When hexagonal Mg₂PbN (space group P6₃/mmc, hexagonal) is calculated with r2SCAN, the bulk modulus is 69 GPa.
We ran r2SCAN on LaReB4 (space group Cmmm) and found that its bulk modulus is 204 GPa.
We ran PBE on ErRh2Si (space group Pnma) and found that its bulk modulus is 156 GPa.
When hexagonal Hf₂OS (space group P6₃/mmc, hexagonal) is calculated with PBE, the bulk modulus is 169 GPa.
We ran r2SCAN on Rb3La2AuO4 (space group R-3m) and found that its bulk modulus is 57 GPa.
When rhombohedral IrPt₂B₂ (space group R3m, rhombohedral) is calculated with r2SCAN, the bulk modulus is 254 GPa.
When hexagonal Pd₂Ga (space group P6̄2m, hexagonal) is calculated with PBE, the bulk modulus is 145 GPa.
When rhombohedral Sr₃BiI₃ (space group R3̄c, rhombohedral) is calculated with r2SCAN, the bulk modulus is 18 GPa.
When BeNiMnO4 (space group P4122) is calculated with r2SCAN+U, the bulk modulus is 207 GPa.
When tetragonal SrRuZnP₂ (space group P4/nmm, tetragonal) is calculated with r2SCAN, the bulk modulus is 79 GPa.
When tetragonal PtAu₂Zn₂ (space group I4/mmm, tetragonal) (no spin) is calculated with r2SCAN, the bulk modulus is 158 GPa.
When tetragonal MgPd₂Cd (space group P4/mmm, tetragonal) is calculated with r2SCAN, the bulk modulus is 116 GPa.
We ran PBE on tetragonal DyMg₇ (space group P4/mmm, tetragonal) (no spin) and found that its bulk modulus is 38 GPa.
We ran r2SCAN on tetragonal PdPtZn₂Sb₂ (space group P4̄m2, tetragonal) and found that its bulk modulus is 96 GPa.
We ran r2SCAN+rVV10 on orthorhombic Rb₂MnTe₂ (space group Ibam, orthorhombic) and found that its bulk modulus is 19 GPa.
When B2 ScPt (space group Pm3̄m, cubic) is calculated with r2SCAN, the bulk modulus is 151 GPa.
When tetragonal Pt₂CuZn (space group P4/mmm, tetragonal) is calculated with r2SCAN, the bulk modulus is 206 GPa.
When ilmenite-type sodium bismuthate is calculated with r2SCAN+rVV10, the bulk modulus is 72 GPa.
When monoclinic Th(PO₄)Br (space group P2₁/c, monoclinic) is calculated with r2SCAN+rVV10, the bulk modulus is 76 GPa.
We ran r2SCAN on rock-salt holmium monotelluride and found that its bulk modulus is 71 GPa.
We ran r2SCAN on orthorhombic TiVNi₂Si₂ (space group Pmn2₁, orthorhombic) and found that its bulk modulus is 188 GPa.
When rhombohedral W₄B₂C₃ (space group R3̄m, rhombohedral) is calculated with r2SCAN, the bulk modulus is 381 GPa.
When ReO2 (space group Pa-3) is calculated with PBE, the bulk modulus is 269 GPa.
We ran r2SCAN on hexagonal NbB₃ (space group P6/mmm, hexagonal) and found that its bulk modulus is 245 GPa.